{"compound": "tetragonal Mg2Pt3Zr", "space_group": "No. 123", "system": "hafnium substituting for zirconium (HfZr), 1-in-4 replacement", "method": "rVV10", "remark": "doubtful: it includes the strain energy of another functional's geometry", "substitution energy [eV]": -0.08}
{"compound": "monoclinic AuCaNSr", "space_group": "No. 11", "system": "lead substituting for calcium (PbCa), 1-in-8 replacement", "method": "r²SCAN+rVV10", "remark": "doubtful", "substitution energy [eV]": 1.69}
{"compound": "tetragonal AsHgPd5", "space_group": "No. 123", "system": "nickel substituting for palladium (NiPd) (12-fold site), 1-in-20 replacement", "method": "SevenNet-l3i5 (machine-learned potential)", "substitution energy [eV]": 0.49}
{"compound": "trigonal ordered In0.875Al0.125As0.375Sb0.625", "space_group": "No. 156", "system": "tin substituting for aluminum (SnAl), 1-in-4 replacement", "method": "LDA", "remark": "doubtful: it includes the strain energy of another functional's geometry", "substitution energy [eV]": 0.73}
{"compound": "monoclinic ordered Cd0.75Hg0.25S0.75Se0.25", "space_group": "No. 8", "system": "indium substituting for mercury (InHg), 1-in-4 replacement", "method": "r²SCAN+D3(BJ)", "remark": "doubtful: it includes the strain energy of another functional's geometry", "substitution energy [eV]": -0.32}
{"compound": "AlB2-type titanium diboride", "space_group": "No. 191", "system": "indium substituting for titanium (InTi), 1-in-8 replacement", "method": "PBEsol", "substitution energy [eV]": 6.89}
{"compound": "tetragonal perovskite SRO", "space_group": "No. 140", "system": "zirconium substituting for strontium (ZrSr), 1-in-8 replacement", "method": "r²SCAN", "remark": "doubtful", "substitution energy [eV]": -0.31}
{"compound": "TiHfCN", "space_group": "P4mm", "system": "O substituting for C (site 1 of 3), 1 in 12", "method": "SevenNet-l3i5 (machine-learned potential)", "substitution energy [eV]": -3.82}
{"compound": "tetragonal ordered HgSe0.5Te0.5", "space_group": "No. 115", "system": "antimony substituting for selenium (SbSe), 1-in-8 replacement", "method": "SG4", "remark": "doubtful: it includes the strain energy of another functional's geometry", "substitution energy [eV]": 1.03}
{"compound": "B20 ruthenium monosilicide", "system": "technetium substituting for ruthenium (TcRu), 1-in-16 replacement", "method": "PBEsol", "substitution energy [eV]": 0.32}
{"compound": "rhombohedral C5Si2Ti2W", "space_group": "No. 160", "system": "germanium substituting for carbon (GeC) (site 3 of 5), 1-in-20 replacement", "method": "r²SCAN", "substitution energy [eV]": 3.66}
{"compound": "monoclinic Sb6ScY5", "space_group": "No. 12", "system": "germanium substituting for antimony (GeSb) (site 2 of 2), 1-in-18 replacement", "method": "BLYP", "remark": "doubtful: it includes the strain energy of another functional's geometry", "substitution energy [eV]": 0.93}
{"compound": "trigonal As2MoTa", "space_group": "No. 164", "system": "titanium substituting for molybdenum (TiMo), 1-in-9 replacement", "method": "SCAN+rVV10", "remark": "doubtful: it includes the strain energy of another functional's geometry", "substitution energy [eV]": -1.80}
{"compound": "SrMg6Ag2", "space_group": "P4/mmm", "system": "Y substituting for Sr, 1 in 4", "method": "r²SCAN", "substitution energy [eV]": 0.18}
{"compound": "tetragonal B2C2Y", "space_group": "No. 140", "system": "strontium substituting for yttrium (SrY), 1-in-8 replacement", "method": "WC", "remark": "doubtful: it includes the strain energy of another functional's geometry", "substitution energy [eV]": 1.10}
{"compound": "ZrTi3Mn2", "space_group": "P4/mmm", "system": "Fe substituting for Mn, 1 in 8", "method": "vdW-DF-cx", "remark": "doubtful: it includes the strain energy of another functional's geometry", "substitution energy [eV]": -0.37}
{"compound": "tetragonal tristrontium silicate", "space_group": "No. 130", "system": "bismuth substituting for strontium (BiSr) (6-fold site), 1-in-12 replacement", "method": "HSE06", "substitution energy [eV]": 5.91}
{"compound": "Pt7Sn", "space_group": "Fm-3m", "system": "Pd substituting for Pt (next to 12 Pt), 1 in 28", "method": "HSE06", "substitution energy [eV]": -0.09}
{"compound": "tetragonal BeGeHgSe4", "space_group": "No. 82", "system": "aluminum substituting for germanium (AlGe), 1-in-5 replacement", "method": "r²SCAN", "substitution energy [eV]": -0.65}
{"compound": "BaCu4Se3", "space_group": "Cmcm", "system": "As substituting for Se (6-fold site), 1 in 12", "method": "r²SCAN+SOC", "remark": "doubtful: it includes the strain energy of another functional's geometry", "substitution energy [eV]": 0.68}
{"compound": "triclinic ordered GaAs0.5Sb0.5", "space_group": "No. 1", "system": "indium substituting for gallium (InGa) (site 8 of 8), 1-in-16 replacement", "method": "SOGGA", "remark": "doubtful: it includes the strain energy of another functional's geometry", "substitution energy [eV]": 0.33}
{"compound": "GeSiCSn", "space_group": "I212121", "system": "B substituting for C, 1 in 8", "method": "SevenNet-0 (machine-learned potential)", "substitution energy [eV]": -0.72}
{"compound": "triclinic NiZn3Zr", "space_group": "No. 2", "system": "cadmium substituting for zinc (CdZn) (6-fold site), 1-in-18 replacement", "method": "BEEF-vdW", "remark": "doubtful: it includes the strain energy of another functional's geometry", "substitution energy [eV]": 0.48}
{"compound": "rutile GeO2", "space_group": "P42/mnm", "system": "P substituting for Ge, 1 in 16", "method": "PBEsol", "substitution energy [eV]": 1.06}